DFT results

HSE06-D3(BJ)//r2SCAN+rVV10 predicts that the reaction [CHO2]* + Mo(CO)6 → [CHO2]Mo(CO)5* + CO at a full inhibitor layer of HCOOH (bound by HCOOH + OH* → CHO2* + H2O; 4.1 per nm²), less one molecule per cell, on amorphous SiO₂ surface with an OH density of 4.1 nm⁻² (slab cell with a surface area of 1.45 nm²) (remark: not checked against measurements; from a constrained structure, not a true saddle; one patch of a glass that a learned potential made; the slab has a lower form) has an apparent barrier (transition state vs. separated reactants) of 0.69 eV and an energy barrier with respect to the adsorbed state of 1.47 eV.